DFT results

gas-phase reaction PMe2(NMe2) → PMe2 + NMe2
functional: ωB97M(2)//PBE0-D3(BJ)
remark: not checked against measurements
bond dissociation enthalpy at 298 K: 300.0 kJ/mol

gas-phase reaction GeF2Cl2 → GeF2Cl + Cl
functional: ωB97M-V//PBE0-D3(BJ)
bond dissociation enthalpy at 298 K: 380.9 kJ/mol
Gibbs energy of reaction at 298 K and 1 bar: 337 kJ/mol
Gibbs energy of reaction at 500 K and 1 bar: 308 kJ/mol
Gibbs energy of reaction at 700 K and 1 bar: 278 kJ/mol

the gas-phase reaction BH3(AsH3) → BH3 + AsH3
functional: CCSD(T)//PBE0-D3(BJ)
bond dissociation enthalpy at 298 K: 60.1 kJ/mol

the gas-phase reaction MgCl(NiPr2) → MgCl + NiPr2
functional: PBE0-D3(BJ)
remark: not checked against measurements
bond dissociation enthalpy at 298 K: 281.0 kJ/mol
reaction entropy at 298 K and 1 bar: 163 J/(mol K)

gas-phase reaction Pt(CO)2 → Pt(CO) + CO
functional: r2SCAN-D4//PBE0-D3(BJ)
remark: not checked against measurements
bond dissociation enthalpy at 298 K: 224.0 kJ/mol

gas-phase reaction GeCl2(thf) → GeCl2 + THF, thf: tetrahydrofuran
functional: ωB97M(2)//PBE0-D3(BJ)
remark: not checked against measurements
bond dissociation enthalpy at 298 K: 79.4 kJ/mol

the gas-phase reaction CoI(CO)4 → Co(CO)4 + I
functional: CCSD(T)//PBE0-D3(BJ)
remark: a large T1 diagnostic
bond dissociation enthalpy at 298 K: 166.9 kJ/mol

gas-phase reaction Co(Me-amd)3 → Co(Me-amd)2 + Me-amd, Me-amd: N,N'-dimethylacetamidinato
functional: r2SCAN-D4//PBE0-D3(BJ)
remark: not checked against measurements; the functionals disagree widely; a ground state's spin is unsure
bond dissociation enthalpy at 298 K: 218.4 kJ/mol

gas-phase reaction Ti(NMe2)4(AsH3) → Ti(NMe2)4 + AsH3
functional: ωB97M(2)//PBE0-D3(BJ)
remark: not checked against measurements; a ligand is only loosely held
bond dissociation enthalpy at 298 K: 11.4 kJ/mol

gas-phase reaction AsMe2(iPr) → AsMe2 + iPr
functional: ωB97M-V//PBE0-D3(BJ) in PySCF
bond dissociation enthalpy at 298 K: 253.5 kJ/mol

gas-phase reaction La(SiH3)3 → La(SiH3)2 + SiH3
functional: r2SCAN-D4//PBE0-D3(BJ)
remark: not checked against measurements
bond dissociation enthalpy at 298 K: 208.3 kJ/mol

gas-phase reaction Mo(EtCp)(CO)2(NO) → Mo(CO)2(NO) + EtCp
functional: r2SCAN-D4//PBE0-D3(BJ)
remark: not checked against measurements
bond dissociation enthalpy at 298 K: 465.7 kJ/mol

the gas-phase reaction Se(OMe)2 → Se(OMe) + OMe
functional: PBE0-D3(BJ)
remark: not checked against measurements
bond dissociation enthalpy at 298 K: 225.5 kJ/mol
reaction entropy at 298 K and 1 bar: 171 J/(mol K)

the gas-phase reaction MgI2 → MgI + I
functional: ωB97M-V//PBE0-D3(BJ)
remark: not checked against measurements
bond dissociation enthalpy at 298 K: 321.0 kJ/mol
Gibbs energy of reaction at 298 K and 1 bar: 283 kJ/mol
Gibbs energy of reaction at 500 K and 1 bar: 256 kJ/mol
Gibbs energy of reaction at 700 K and 1 bar: 228 kJ/mol

gas-phase reaction ScCl2(SMe) → ScCl2 + SMe
functional: ωB97M-V//PBE0-D3(BJ)
remark: not checked against measurements
bond dissociation enthalpy at 298 K: 343.4 kJ/mol
Gibbs energy of reaction at 298 K and 1 bar: 298 kJ/mol
Gibbs energy of reaction at 500 K and 1 bar: 265 kJ/mol
Gibbs energy of reaction at 700 K and 1 bar: 232 kJ/mol

gas-phase reaction MoCl5(NCMe) → MoCl5 + MeCN, NCMe: acetonitrile
functional: r2SCAN-D4//PBE0-D3(BJ)
remark: this method missed its lab check
bond dissociation enthalpy at 298 K: 63.1 kJ/mol

gas-phase reaction Cr(C2H4)(CO)5 → Cr(CO)5 + C2H4
functional: r2SCAN-D4//PBE0-D3(BJ)
remark: this method missed its lab check
bond dissociation enthalpy at 298 K: 120.7 kJ/mol

gas-phase reaction Re(CO)5 → Re(CO)4 + CO
functional: PBE0-D3(BJ)
remark: not checked against measurements
bond dissociation enthalpy at 298 K: 219.8 kJ/mol
reaction entropy at 298 K and 1 bar: 162 J/(mol K)

gas-phase reaction AsH2(iBu) → AsH2 + iBu
functional: PBE0-D3(BJ)
bond dissociation enthalpy at 298 K: 249.6 kJ/mol
reaction entropy at 298 K and 1 bar: 174 J/(mol K)

gas-phase reaction Mg(tBu)2 → Mg(tBu) + tBu
functional: ωB97M-V//PBE0-D3(BJ)
remark: not checked against measurements
bond dissociation enthalpy at 298 K: 191.2 kJ/mol
Gibbs energy of reaction at 298 K and 1 bar: 136 kJ/mol
Gibbs energy of reaction at 500 K and 1 bar: 97 kJ/mol
Gibbs energy of reaction at 700 K and 1 bar: 57 kJ/mol

gas-phase reaction Hf(NMe2)(OH)3 → Hf(NMe2)(OH)2 + OH
functional: ωB97M-V//PBE0-D3(BJ)
remark: not checked against measurements
bond dissociation enthalpy at 298 K: 539.3 kJ/mol
Gibbs energy of reaction at 298 K and 1 bar: 500 kJ/mol
Gibbs energy of reaction at 500 K and 1 bar: 473 kJ/mol
Gibbs energy of reaction at 700 K and 1 bar: 447 kJ/mol

gas-phase reaction MoBr → Mo + Br
functional: PBE0-D3(BJ)
bond dissociation enthalpy at 298 K: 310.8 kJ/mol
reaction entropy at 298 K and 1 bar: 87 J/(mol K)

the gas-phase reaction SbEt → Sb + Et
functional: ωB97M-V//PBE0-D3(BJ)
bond dissociation enthalpy at 298 K: 191.4 kJ/mol
Gibbs energy of reaction at 298 K and 1 bar: 153 kJ/mol
Gibbs energy of reaction at 500 K and 1 bar: 127 kJ/mol
Gibbs energy of reaction at 700 K and 1 bar: 101 kJ/mol

the gas-phase reaction SnCl3(NEtMe) → SnCl2(NEtMe) + Cl
functional: ωB97M(2)//PBE0-D3(BJ)
bond dissociation enthalpy at 298 K: 332.8 kJ/mol

gas-phase reaction SbPhCl2 → SbCl2 + Ph
functional: r2SCAN-D4//PBE0-D3(BJ)
remark: not checked against measurements
bond dissociation enthalpy at 298 K: 260.0 kJ/mol

the gas-phase reaction InCl2(SH) → InCl2 + SH
functional: CCSD(T)//PBE0-D3(BJ)
remark: not checked against measurements
bond dissociation enthalpy at 298 K: 290.7 kJ/mol

gas-phase reaction SbH2(NiPr2) → SbH2 + NiPr2
functional: CCSD(T)//PBE0-D3(BJ)
remark: not checked against measurements
bond dissociation enthalpy at 298 K: 198.3 kJ/mol

the gas-phase reaction WF5 → WF4 + F
functional: r2SCAN-D4//PBE0-D3(BJ)
bond dissociation enthalpy at 298 K: 470.1 kJ/mol

gas-phase reaction Ba(thd)2 → Ba(thd) + thd, thd: 2,2,6,6-tetramethyl-3,5-heptanedionato
functional: PBE0-D3(BJ)
remark: not checked against measurements
bond dissociation enthalpy at 298 K: 468.3 kJ/mol
reaction entropy at 298 K and 1 bar: 211 J/(mol K)

the gas-phase reaction Al(tfac)3 → Al(tfac)2 + tfac, tfac: trifluoroacetylacetonato
functional: ωB97M(2)//PBE0-D3(BJ)
remark: not checked against measurements; the program warned about an electronic state
bond dissociation enthalpy at 298 K: 464.3 kJ/mol

gas-phase reaction HfH → Hf + H
functional: ωB97M(2)//PBE0-D3(BJ)
remark: not checked against measurements; spin-orbit coupling is treated only roughly
bond dissociation enthalpy at 298 K: 242.1 kJ/mol

gas-phase reaction ZnHBr → ZnH + Br
functional: r2SCAN-D4//PBE0-D3(BJ)
bond dissociation enthalpy at 298 K: 397.1 kJ/mol